Calculated properties

DFT-PBEsol predicts that the (112̄0) trigonal K₂SiH₆ surface (7.9 Å thick) has a surface energy of 0.44 J/m2.

DFT (LDA) predicts that the (110) surface of TiCo2Sn in P4/mmm (8.7 Å film) (remark: doubtful: it includes the strain energy of another functional's geometry) has a surface energy of 1.37 J/m2.

DFT-HSE06 predicts that the (110) Zr₃ZnO surface in Cmcm, orthorhombic (12.9 Å thick) (remark: doubtful: it includes the strain energy of another functional's geometry) has a surface energy of 1.94 J/m2.

DFT-HSE06 gives the (010) surface of AuSnSbTe3 in P21/m (4.3 Å film) (remark: doubtful: it includes the strain energy of another functional's geometry) a surface energy of 0.10 J/m2.

MACE-MPA-0 (machine-learned potential) predicts that the (110) surface of SrCO3 in Ama2 (5.4 Å film) has a surface energy of 0.53 J/m2.

MACE-MPA-0 (machine-learned potential) predicts that the (001) surface of celestine (SrSO₄) (10.3 Å thick) has a surface energy of 0.49 J/m2.

EAM (force field) predicts that the (001) Ta₆W₅Al surface in Immm, orthorhombic (13.6 Å thick) has a surface energy of 2.33 J/m2.

DFT-PBEsol predicts that the (10-10) surface of Ba2MgF6 in P-3m1 (19.9 Å film) has a surface energy of 0.62 J/m2.

DFT (LDA) predicts that the (100) surface of U2Ni2Sn in P4/mbm (13.3 Å film) (remark: doubtful: it includes the strain energy of another functional's geometry) has a surface energy of 1.92 J/m2.

DFT-r2SCAN gives the (112̄0) C40 TaSi₂ surface (7.9 Å thick) a surface energy of 2.34 J/m2.

DFT-HSE06 predicts that the (112̄0) CsMnInCl₆ surface in P312, trigonal (6.5 Å thick) has a surface energy of 0.11 J/m2.

DFT-PBEsol gives the (001) Ca₅Pd₂ surface in C2/c, monoclinic (11.3 Å thick) a surface energy of 0.78 J/m2.

SevenNet-0+D3(BJ) (machine-learned potential) predicts that the (100) GdInO₃ surface in Pnma, orthorhombic (8.8 Å thick) has a surface energy of 1.40 J/m2.

r2SCAN+rVV10 predicts that the (112̄0) Ru₅Ni₃ surface in P6̄m2, hexagonal (6.6 Å thick) (remark: doubtful: it includes the strain energy of another functional's geometry) has a surface energy of 3.41 J/m2.

DFT-PBEsol gives the (0001) surface of Fe3Ni in R-3m (4.0 Å film) a surface energy of 2.87 J/m2.

SG4 predicts that the (112̄0) beta-SrCN₂ surface (3.9 Å thick) (remark: doubtful: it includes the strain energy of another functional's geometry) has a surface energy of 0.46 J/m2.

DFT-HSE06 predicts that the (100) In₂STe₂ surface in Imm2, orthorhombic (6.5 Å thick) has a surface energy of 0.32 J/m2.

DFT-r2SCAN predicts that the (001) V₃Cu₂ surface in I4/mmm, tetragonal (13.7 Å thick) has a surface energy of 2.30 J/m2.

PET-MAD-S 1.6 (machine-learned potential) gives the (110) CaLa₂Zn surface in P4mm, tetragonal (5.2 Å thick) a surface energy of 0.67 J/m2.

DFT-HSE06 predicts that the (10-10) surface of Zr3CuAl3Si2 in P-62m (11.6 Å film) (remark: doubtful: it includes the strain energy of another functional's geometry) has a surface energy of 1.85 J/m2.

DFT-r2SCAN gives the (101̄0) Ti₃Ir₂In₃ surface in P6̄2m, hexagonal (12.6 Å thick) a surface energy of 1.86 J/m2.

DFT-PBEsol predicts that the (100) RuO₂ surface in C2/m, monoclinic (20.7 Å thick) has a surface energy of 1.19 J/m2.

DFT-PBEsol predicts that the (010) surface of AgCuGeSe3 in Cc (12.1 Å film) has a surface energy of 0.37 J/m2.

HISS predicts that the (001) surface of NaScGe2O6 in C2/c (5.3 Å film) (remark: doubtful: it includes the strain energy of another functional's geometry) has a surface energy of 1.30 J/m2.